DFT results

triclinic ordered Cd<sub>0.75</sub>Zn<sub>0.125</sub>Hg<sub>0.125</sub>Se (space group P1, No. 1)
functional: revTPSS
remark: doubtful: it includes the strain energy of another functional's geometry
formation energy per atom: -0.50 eV per atom

W2TiSnS8 (space group C2/m)
functional: r2SCAN meta-GGA
formation energy per atom: -0.78 eV per atom